At the DFT (PBEsol) level, v(Sr) (q = 0) (site 2 of 2) in BaSr2Cu [R3m, #160] (28-site supercell, all Δμ = 0 relative to the elemental phases) shows a formation energy of 0.71 eV. According to DFT (r2SCAN), Cu(Cd) (site 3 of 4) in MgCd4Zn3S8 [Cm, #8] (Cu doping level: 12.5%) has a lattice constant a of 27.06 Å, a lattice constant b of 3.954 Å, a lattice constant c of 6.875 Å, a mean distance from the doped site to its 4 nearest neighbours of 2.303 Å and a change in volume per atom of -2.317 %. According to DFT (r2SCAN), W(Sn) (q = 0) (site 2 of 2) in WPd12Sn3 [P4/mmm, #123] (32-site supercell, all Δμ = 0 relative to the elemental phases) has a formation energy of 3.08 eV. According to PBEsol+DMFT, a (001) film of Pb2RuBiO6 (about 8 Å thick (on the ordered crystal's own axes), with Sr for the outermost Pb) has a largest lasting moment of a d shell in the paramagnet of 2.334 μB and a largest instantaneous moment of a d shell of 2.656 μB. According to hybrid DFT (HSE06), In(Al) in HfRh4Zn2Al [P4/mmm, #123] (1 of 4 replaced) has a substitution energy of 1.44 eV. According to DFT (PBEsol), Na(Sn) in A15 Mo3Sn [Pm-3n, #223] (1 of 8 replaced) has a substitution energy of 3.32 eV. At the DFT (r2SCAN) level, Nb substituting for Hf (12-fold site) in Hf6GeAs2 [P31m] (1 in 18) shows a lattice constant a of 7.217 Å, a lattice constant c of 3.799 Å, a mean distance from the doped site to its 12 nearest neighbours of 2.985 Å and a change in volume per atom of -0.635 %. At the hybrid DFT (HSE06) level, MgHgZnS3 [C2] shows a computed widest gap near the Fermi level of 2.275 eV and a computed gap between filled and empty levels of 2.275 eV.